MACE-MPA-0 (machine-learned potential) predicts that perovskite SrTaNO2 [I4/mcm] has a volume per atom of 13.4 Å³/atom.
r²SCAN+D3(BJ) predicts that Cd substituting for Bi in demicheleite-(Br) (BiSBr) [Pnma] (1 in 8) has a total spin moment per cell of 0.999 μB and a maximum site-projected spin moment of 0.379 μB.
PBE predicts that PtTe2 [P-3m1, No. 164] has an a of 4.086 Å, a c-axis lattice parameter of 5.371 Å, a density of 9.629 g/cc, a nearest-neighbor distance averaged over all atoms of 2.725 Å and a smallest interatomic separation of 2.725 Å. As measured, it has a = 4.018, c = 5.212 Å (CdI2 type) and a density of 10.16 g/cm³ (moncheite).
PBE+D4 gives the (11-20) surface of Ga2NP [R3m, No. 160] (5.3 Å thick film) an electron affinity (EA) of 4.45 eV.
vdW-DF predicts that a neutral nitrogen self-interstitial (N_i) in Hf2ZrN4 [Pm, No. 6] (relative to the pure elements, supercell of 28 atoms) (remark: doubtful: it includes the strain energy of another functional's geometry) has an energy of formation of 1.75 eV.
PBEsol gives NiPtRu2 [Pmmm, No. 47] a volume per atom of 13.1 Å³/atom.
EAM (force field) gives the (11-20) surface of FeNi [P-6m2, No. 187] (8.6 Å thick film) a surface energy of 1.83 J m⁻².
HSE06 gives Al2Ga3InN6 [Cm, No. 8] a calculated largest eigenvalue gap in the neighborhood of the Fermi level of 3.069 eV and a calculated energy separation between the highest filled and lowest empty states of 3.069 eV.
PBEsol predicts that a sheet of Cr2I5Br has a maximum site-projected spin moment of 2.794 μB.
PBE gives the (110) surface of cubic NbC (11.0 Å thick film) an electronic DOS in a window of about ±0.2 eV centered on the Fermi energy of 0.385 states/eV per atom.
PBEsol predicts that a sheet of PtHfSe3Te [Pm, No. 6] (2-layer) (remark: doubtful) has a work function Φ of 4.57 eV.
r²SCAN+rVV10 gives the (001) surface of TiLiO2 [I4_1/amd, No. 141] (4.2 Å thick film) (remark: doubtful) a work function Φ of 2.18 eV.
PBEsol gives the (110) surface of Li3Sb [Fm-3m, No. 225] (13.9 Å thick film) an electron affinity (EA) of 2.88 eV. In the lab, Li3Sb (hexagonal, P63/mmc) shows an electron affinity of 2.9 eV (n-type).
HSE06@PBE predicts that a (10-10) film of GaAs (about 10 Å thick, with Sb for the outermost As) (remark: doubtful: the step to a band edge, which was taken from another method's bands, may not hold here) has a calculated band gap of 0.77 eV.
r2SCAN predicts that a (001) film of AlN (around 8 angstroms thick, outermost aluminum swapped out for indium) has an electron affinity (EA) of 1.47 eV.
HSE03 gives the (110) surface of AlScGaN3 [I4mm] (8.6 Å film) an electron affinity (EA) of 2.16 eV.